Calculated properties

When the reaction O-H* + O-VCl3* → (O)2VCl2* + HCl (later ligand exchange; following O-H* + VCl4 → O-VCl3* + HCl; the grafted V is bonded to one O and one OH of the surface) on amorphous SiO2 with 4.1 OH per nm² (1.45 nm² cell) is calculated with rev-vdW-DF2//r2SCAN+rVV10 (remark: r2SCAN+rVV10 missed its lab check on barriers; one patch of a glass that a learned potential made), the reaction barrier is 0.80 eV and the reverse activation barrier measured from the adsorbed final state is 0.48 eV. We ran harmonic transition-state theory on optB88-vdW//rev-vdW-DF2 on the reaction Si2H6* → SiH3SiH2* + H* on Ru/Si-terminated CsCl-type RuSi(110) precovered with 6.2 CO per nm² (0.97 nm² cell) (remark: the same calculation in rev-vdW-DF2 missed its lab check on clean surfaces' barriers; an adsorbate has partly split; an adsorbed state may be short-lived; it may split as it lands; the saddle has no imaginary mode on a rigid slab) and found that its log10 k_fwd (s⁻¹) at 200 °C is 13.0, its log10 k_fwd (s⁻¹) at 300 °C is 13.1 and its log10 k_fwd (s⁻¹) at 400 °C is 13.1. When gaseous Sn(NEtMe) (name: (ethylmethylamido)tin) is calculated with binary-encounter-Bethe (BEB) theory on G0W0 levels//ωB97X-D3(BJ) (remark: this method missed its lab check), the peak total electron-impact ionisation cross-section is 16.6 Å². When gaseous AlMe(NMe2)2 (name: bis(dimethylamido)(methyl)aluminium) is calculated with binary-encounter-Bethe (BEB) theory on G0W0 levels//ωB97X-D3(BJ) (remark: not checked against measurements), the total ionization cross section at an incident electron energy of 10 eV is 0.558 Å², the total ionization cross section at an incident electron energy of 12 eV is 1.45 Å², the total ionization cross section at an incident electron energy of 15 eV is 3.74 Å², the total ionization cross section at an incident electron energy of 20 eV is 9.12 Å², the total ionization cross section at an incident electron energy of 30 eV is 16.8 Å² and the total ionization cross section at an incident electron energy of 50 eV is 22.8 Å². When interstitial nickel (Ni_i) in bixbyite In2O3 (space group Ia-3) (q = +4, defect density 1×10²⁰ cm⁻³, RTA at 300 K, without phonon-carrier scattering) is calculated with r2SCAN + T-matrix and Boltzmann transport (remark: this method missed its lab check on dopants that give free carriers; the defect's scattering is probably a little low), the frequency below which phonons contribute 50% of κL is 1.2 THz and the phonon mean free path at 50% cumulative thermal conductivity is 160 nm. When a substitutional titanium impurity at the gallium site (Ti_Ga) in gallium phosphide GaP (charge +1, atom: P with 1 Ti at 2.39 Å and 3 Ga at 2.39 Å, 2.4 Å from the defect) is calculated with r2SCAN ΔSCF (remark: such values missed their lab check, which had only other elements; one k-point can split like atoms by about 0.3 eV), the ΔBE(P 2p) vs. defect-free bulk is 0.16 eV, the P 2p BE shift due to initial-state effects, relative to the perfect lattice is 0.19 eV and the final-state term of the P 2p CLS (referenced to the defect-free bulk) is -0.03 eV. We ran optB88-vdW//rev-vdW-DF2 on the splitting of surface-bound Ta(CH3O)4(NH3) into surface-bound Ta(CH3O)4 and NH3 on the nitrogen-terminated (10-11) face of the epsilon phase of TaN (remark: the same calculation in rev-vdW-DF2 missed its lab check) and found that its Ea from the adsorbed reactant is 0.64 eV. When aqueous-phase silicon–oxygen bond scission by H2F3⁻ in silicon oxynitride modeled as the Si(NH2)3-OSiH3 cluster (3 additional explicit water molecules, 1 M etchant, associative mechanism) is calculated with PBE0-D3(BJ)/SMD//B3LYP-D4 (remark: this method missed its lab check), the Gibbs energy change ΔG for forming the prereaction complex from the separated reactants at 25 °C is -0.3 kJ/mol, the ΔG at 25 °C from the separated reactants to the first transition state (Si–F bond formation with hydrogen transfer) is 24.2 kJ/mol, the G(first intermediate, adduct) − G(separated reactants) at 25 °C is -38.8 kJ/mol, the Gibbs free energy change from the isolated reactants to the second transition state (involving 2 H transfers) at 25 °C is -19.2 kJ/mol, the G(INT2, adduct) − G(separated reactants) at 25 °C is -45.9 kJ/mol and the Gibbs free energy of TS3 (Si–O bond formation with H transfer) relative to the separated reactants at 25 °C is 1.2 kJ/mol.